At the r2SCAN+D3(BJ) level, monoclinic HfTa2Se6 [C2/m] shows a mean interlayer distance of 6.238 angstrom.